[AM05] PtCu3 in Pm-3m, (111) surface, 6.4 Å film (remark: doubtful): WF = 5.04 eV
[PBEsol] tetragonal Pd4Ni5 in I4/mmm, (100) facet, 7.8 Å thin film: WF = 4.72 eV
[HSE06] RhPt2 in I41/amd, (001) surface, 11.6 Å film: WF = 5.59 eV
[r2SCAN] orthorhombic YNiGa2 in Cmcm, (001) facet, 13.1 Å thin film: WF = 4.23 eV
[PBEsol] Co2PtNi2, (110) film, about 7 Å thick (on the ordered crystal's own axes), with Pd for the outermost Pt: WF = 4.93 eV
[r2SCAN] orthorhombic LaNi2Al5 in Immm, (010) facet, 14.0 Å thin film: WF = 4.03 eV
[r2SCAN+SOC] SrAu2Sn2 in P21/m, (010) surface, 4.6 Å film: WF = 3.54 eV
[PBEsol] Hf5In3, (110) film, about 11 Å thick ({100} on the underlying cubic axes), with Sn for the outermost In: WF = 4.00 eV
[r2SCAN+SOC] Ti4W in P21/m, (010) surface, 9.1 Å film: WF = 4.41 eV
[HSE06] orthorhombic LuPd2Si in Pnma, (100) facet, 10.7 Å thin film: WF = 4.49 eV
[PBEsol] tetragonal Pt3In in I4/mmm, (100) facet, 8.1 Å thin film: WF = 5.11 eV
[PBEsol] Zr6SiSb2 in P-62m, (10-10) surface, 6.5 Å film: WF = 3.75 eV